We ran harmonic transition-state theory on r2SCAN+rVV10//rev-vdW-DF2 on the reaction BN(C(CH3)(NCH(CH3)2))(CH(CH3)2)* → iPr-amd* + B* on Co(0001) (iPr-amd: N,N'-diisopropylacetamidinate) (remark: the same calculation in rev-vdW-DF2 missed its lab check on barriers) and found that its log10 of the rate constant of the forward reaction in s⁻¹ at 200 °C is -6.8, its log10 of the rate constant of the forward reaction in s⁻¹ at 300 °C is -3.4, its log10 of the rate constant of the forward reaction in s⁻¹ at 400 °C is -1.0 and its log10 kb (s⁻¹ per site, unit coverages) at 300 °C is 8.7.
We ran RPBE//PBE0-D3(BJ) on the gas-phase reaction cyclo[C(CH3)(SiCl3)CHCHCHCH] → cyclo[C(SiCl3)CHCHCHCH] + CH3 (remark: not checked against measurements) and found that its reaction enthalpy at 298 K is 243.2 kJ mol⁻¹.
We ran PBE0-D3(BJ)//ωB97X-D3(BJ) on the gas-phase ion-pair formation e⁻ + P(vinyl) → P⁻ + C2H3⁺ + e⁻ (remark: not checked against measurements) and found that its thermochemical threshold at 0 K is 11.57 eV.
We ran PBEsol ΔSCF on r2SCAN+rVV10 geometries on a C atom (in C2CoNO3; bonded to O and Co, and to Rh of the surface; one of 2 alike) of reacted Co(CO)3(NO) (split into C2CoNO3 (on Rh) and CO (on Rh)) on adsorbate-free Rh(111) (coverage 1.01 × 10¹⁴ cm⁻²) (remark: not checked against measurements; other products may be lower) and found that its C 1s CLS with the bare substrate's work function added, vs. gaseous Co(CO)3(NO) (C site bonded to O and Co) is -2.90 eV.
When wurtzite-type GaN with yttrium substituted on 33.3% of the cation sites ((0001) growth plane, -2% biaxial strain, disorder represented by a single quasi-random Ga32Y16N48 supercell) is calculated with LDA (remark: not checked against measurements), the static k value perpendicular to the c-axis at fixed strain is 11.78 and the static dielectric constant along c at fixed strain is 13.93.
We ran RPBE//rev-vdW-DF2 on cyclo[CH(SiCl3)CHCHCHCH]* on Co/Si-terminated CoSi2(110) (remark: the same calculation in rev-vdW-DF2 missed its lab check) and found that its adsorption energy, with more negative values meaning stronger binding is 0.01 eV and its reaction energy of formation from gaseous HCl, SiH4, CH4 and H2 is 4.52 eV.
When a C atom (bonded to 3 H and N; one of 8 alike) of intact adsorbed Hf(NMe2)4 on Ir(111), with a quarter layer of O in fcc hollows (2×2) (coverage 0.98 per nm²) is calculated with PBEsol ΔSCF on r2SCAN+rVV10 geometries (remark: its lab check passed, but had no case like this), the Fermi-referenced C 1s XPS binding energy calibrated to a single measured peak is 284.41 eV.
We ran binary-encounter-Bethe (BEB) theory on Hartree-Fock orbitals with an ωB97M-V threshold on gaseous CaS (name: calcium monosulfide) (remark: not checked against measurements) and found that its peak electron-impact total ionization cross section (TICS) is 13.1 Å² and its electron energy at which the ionization cross section peaks is 38 eV.
When oxygen vacancy in amorphous Ga2O3 (S1 (180-atom structural model)) is calculated with HISS + transition-state theory with r2SCAN prefactors (remark: a learned potential made the glass; not checked against measurements; the highest saddle's energy is only estimated), the log10 of the defect diffusion coefficient in cm²/s at 100 °C, with the Fermi level at the CBM and trapping at charge 0 is -44.0, the log10 of the defect diffusion coefficient in cm²/s at 200 °C, with the Fermi level at the CBM and trapping at charge 0 is -34.7, the log10 of the defect diffusion coefficient in cm²/s at 300 °C, with the Fermi level at the CBM and trapping at charge 0 is -28.7 and the log10 of the defect diffusion coefficient in cm²/s at 400 °C, with the Fermi level at the CBM and trapping at charge 0 is -24.4.
When the reaction [C5H7O2]* + Mo(NMe2)4 → NMe2* + [C5H7O2]Mo(NMe2)3* (Mo(NMe2)4 = tetrakis(dimethylamido)molybdenum) at a full inhibitor layer of acetylacetone (enol) (bound by Hacac + OH* → C5H7O2* + H2O; 3.6 per nm²), less one molecule per cell, on a-Al2O3 with an OH site density of 7.2 sites/nm² (surface cell area 1.11 nm²) is calculated with optB88-vdW//r2SCAN+rVV10 (remark: not checked against measurements; one patch of a glass that a learned potential made; the slab has a lower form), the energy of the adsorbed products relative to the separated reactants is 0.29 eV.
We ran PBE0-D3(BJ)//ωB97X-D3(BJ) on gaseous WF (name: tungsten monofluoride) (remark: not checked against measurements; includes a large, rough spin-orbit shift) and found that its vertical IE is 8.32 eV and its first adiabatic ionization energy is 8.08 eV.
We ran r²SCAN on a vacant Ga lattice site in wurtzite GaN (q = -3) (remark: a lower structure may have been missed; this charge state may not be the stable one) and found that its radial distance r from the vacancy site to each of the 3 nearest N atoms is 2.11 angstrom and its separation between the vacancy and its 4th closest N atom is 2.17 angstrom.
We ran B3LYP-D4/C-PCM on the first transition state in the aqueous oxidation of the Si-Ge bond of Si(GeH3)(OH)2-GeH3 (a cluster model of SiGe) by HO2⁻ (3 further explicit waters, etchant at 1 mol/L, multistep oxidation; at this point: Si-O forms) and found that its distance between the central Si and the leaving Ge is 2.389 angstrom, its modulus of the imaginary frequency ωi is 84 1/cm, its forming Si–O bond distance is 2.422 angstrom and its angle between the incoming and leaving groups at the reaction center is 77 °.
When ion-pair dissociation of gaseous RhO into Rh⁺ and O⁻ by electron impact is calculated with B2GP-PLYP-D3(BJ)//ωB97X-D3(BJ) (remark: not checked against measurements; an atom's spin-orbit lowering may be too small), the thermochemical threshold at 0 K is 10.29 eV.
We ran optB88-vdW//rev-vdW-DF2 on adsorbed CH3CH(CH2)NCHCNC(CH2)CH2 on the Ni-terminated (100) surface of δ-Ni2Si (axis convention b < a < c) (remark: the same calculation in rev-vdW-DF2 missed its lab check) and found that its formation energy referenced to gas-phase CH4, NH3 and H2 is 8.38 eV.
We ran scalar-relativistic Hartree-Fock on an isolated pair of neutral Ti and Co atoms (lowest electronic state found, relative to the separate atoms) (remark: not checked against measurements) and found that its energy relative to the separated atoms at R = 1.1 Å is 38.98 eV, its energy relative to the separated atoms at R = 1.2 Å is 25.49 eV, its energy relative to the separated atoms at R = 1.3 Å is 17.50 eV, its energy relative to the separated atoms at R = 1.4 Å is 13.11 eV, its energy relative to the separated atoms at R = 1.5 Å is 10.35 eV and its energy relative to the separated atoms at R = 1.6 Å is 7.926 eV.
We ran transition-state theory with Eckart tunneling on PBE0-D3(BJ)//ωB97X-D3(BJ) on the gas-phase reaction WCl5 + Si(OCH3)(OSiH3)3 → W(CH3O)Cl4 + SiCl(OSiH3)3 (second reactant: a molecular model of a methoxy group; surface modeled: silica) (remark: not checked against measurements; strong spin-orbit coupling is left out) and found that its decadic logarithm of the reaction rate constant in cm³ per molecule per second at 100 °C in the high-pressure limit is -21.6, its decadic logarithm of the reaction rate constant in cm³ per molecule per second at 200 °C in the high-pressure limit is -20.7, its decadic logarithm of the reaction rate constant in cm³ per molecule per second at 300 °C in the high-pressure limit is -20.1 and its decadic logarithm of the reaction rate constant in cm³ per molecule per second at 400 °C in the high-pressure limit is -19.6.
We ran PW6B95-D3(BJ)//ωB97X-D3(BJ) on the reactant complex (RC) for the abstraction RhCl3(g) + SiH3(g) → RhCl2(g) + SiH3Cl(g) (spin multiplicity 2) (remark: not checked against measurements; a ground state's spin is unsure) and found that its enthalpy change from the free reactants at 298 K is -271.2 kJ mol⁻¹.
We ran LAK on r2SCAN geometries on an O atom (bonded to 1 Ga and 2 Zn; 3.48 Å from the defect) at interstitial H (charge -1; as a hydroxyl; nearest metals Ga at 2.4 Å, Zn at 2.5 Å, Ga at 2.5 Å, Zn at 2.7 Å and Zn at 2.8 Å) in a-InGaZnO4 cooled at a rate of 3 × 10¹² K/s (remark: such values missed their lab check; a learned potential made the glass; it may ionize in a larger cell; metals trap two of the electrons, and in HSE06 such forms are almost never as stable as charge +1; includes a lasting rearrangement of the glass) and found that its C_Q (e²qQ/h) of ¹⁷O is 3.78 MHz.
We ran HISS on a Si dangling bond (backed by two Si and one Ge, a model of the Pb1 centre) near the interface of SiO2 on biaxially strained Si0.75Ge0.25(001) (in-plane lattice constant of Si) (1.0 Å into the Si0.75Ge0.25 from interface 1, total charge 0, reaction: Si-H + HF → Si-F + H2) (remark: one path at one site in one model; the reactants have a lower arrangement; not checked against measurements) and found that its initial-state energy relative to the isolated neutral passivated site and gas-phase HF is 0.03 eV.
We ran r2SCAN+rVV10 on Al-substituted polar orthorhombic HfO2 with Al on 6.25% of cation sites and 1.56% of the O sites vacant to compensate it (coherent with the (001) plane of the polar phase at -3% biaxial strain, in its own most stable orientation, one SQS supercell (Hf30Al2O63)) and found that its Al effective coordination number is 5.1, its average bond length of Al is 1.906 angstrom, its Hf effective coordination number is 6.6, its average bond length of Hf is 2.115 angstrom, its O effective coordination number is 3.3 and its average bond length of O is 2.099 angstrom.
When a Mn_{Ag} center in Ag in Fm-3m is calculated with GGA-PBEsol (remark: this method missed its lab check), the relaxation volume ΔV_rel is -1.6 Å³, the dE_f/dε for biaxial strain in the (111) plane, tension positive is 13 meV/% and the strain coefficient of the formation energy for uniaxial stress along [100], tension positive is 2 meV/%.
When off-center Cl on Al's site in Pd2Al3 in P-3m1 (the 2d Al site) is calculated with PBEsol + defect scattering theory (remark: not checked against measurements), the direction-averaged residual resistivity per atomic percent in the dilute limit is 25.6 μΩ cm per at.%.
We ran transition-state theory on r2SCAN+rVV10 on a single W adatom on one layer of pseudomorphic Pd on Ru(0001) (remark: not checked against measurements; functionals disagree on its spin; the added element's arrangement is assumed) and found that its hop frequency per pathway in the easiest direction at 25 °C is 4.1e+09 s⁻¹, its hop frequency per pathway in the easiest direction at 100 °C is 1.4e+10 s⁻¹ and its hop frequency per pathway in the easiest direction at 250 °C is 5.7e+10 s⁻¹.
We ran r²SCAN on a Zn atom (bonded to 4 O; 3.28 Å from the defect) at an O vacancy (charge 0; the missing O was bonded to 2 Ga and 1 Zn; nearest metals Ga at 1.4 Å, Ga at 1.6 Å, Zn at 1.7 Å, Zn at 3.3 Å and Zn at 3.4 Å) in amorphous Ga-Zn-O with Ga:Zn = 1:5 (remark: such values missed their lab check; a learned potential made the glass) and found that its ⁶⁷Zn C_Q is 22.6 MHz and its quadrupolar asymmetry parameter ηQ is 0.51.
We ran ωB97M(2)//PBE0-D3(BJ) on the gas-phase reaction Hf(iBu)4 → Hf(iBu)3 + iBu (remark: not checked against measurements) and found that its bond dissociation enthalpy, ΔH_298 is 334.6 kJ mol⁻¹.
We ran GGA-PBEsol on atomic Si(ads) on the Si-terminated (111) plane of CsCl-type OsSi (bulk-truncated surface, most stable termination) (remark: not checked against measurements; this ideal face wouldn't be stable in equilibrium) and found that its effective formation energy (stoichiometric bulk reference, 300 °C) is 0.16 eV.
We ran ωB97M-V//PBE0-D3(BJ) on the gas-phase reaction [BH2(NEt2)]2 → 2 BH2(NEt2) (remark: not checked against measurements) and found that its dissociation enthalpy ΔH at 298 K is 88.1 kJ mol⁻¹, its G(products) − G(reactants) at 298 K and 1 bar is 20 kJ mol⁻¹, its G(products) − G(reactants) at 500 K and 1 bar is -26 kJ mol⁻¹ and its G(products) − G(reactants) at 700 K and 1 bar is -71 kJ mol⁻¹.
When fluorine trapped by the silicon vacancy in NiSi in Pnma (F neighboring 3 Ni, incl. Si vacancy formation, μ_F from HF with H2 as product, μ_Si from pure Si) is calculated with RPBE on rescaled r2SCAN geometries (remark: not checked against measurements), the solution energy without ZPE correction is 2.93 eV and the solution energy including r2SCAN zero-point energy is 2.87 eV.
We ran RPBE//rev-vdW-DF2 on epsilon-Ti2N in P42/mnm (remark: not checked against measurements) and found that its harmonic ΔG of formation from Ti(s) + N2(g) at 200 °C and 1 bar N2 is -1.012 eV atom⁻¹, its harmonic ΔG of formation from Ti(s) + N2(g) at 300 °C and 1 bar N2 is -0.976 eV atom⁻¹ and its harmonic ΔG of formation from Ti(s) + N2(g) at 400 °C and 1 bar N2 is -0.940 eV atom⁻¹.
We ran r2SCAN-D4//ωB97X-D3(BJ) on the gas-phase reaction RuCp2 + Si(OH)(NH2)3 → Ru(OSi(NH2)3)Cp + CpH (second reactant: a molecular model of a silanol on nitride; surface modeled: silicon nitride) (remark: not checked against measurements; the new group bends back onto the metal, which a surface may not allow) and found that its enthalpy of reaction at 298 K is 192.8 kJ mol⁻¹.
When the reaction O-WF5* + H2O + H2O → O-WF4(OH)* + HF + H2O (co-reactant's ligand exchange; following O-H* + WF6 → O-WF5* + HF; the grafted W is bonded to one O of the surface) on hydroxylated α-cristobalite SiO2(101) with 4.9 single silanols per nm² (1.63 nm² supercell) is calculated with HSE06-D3(BJ)//r2SCAN+rVV10 (remark: not checked against measurements), the energy of co-adsorbing both molecules ahead of reaction (negative when bound) is -1.38 eV, the energy of reaction between isolated reactants and isolated products is 0.01 eV, the ΔE_rxn from the separated reactants to the separated products, at the most favourable site found is -0.10 eV, the E_rxn with the gaseous product still adsorbed, relative to the separated reactants is -1.35 eV and the combined desorption energy of both gas-phase products is 1.36 eV.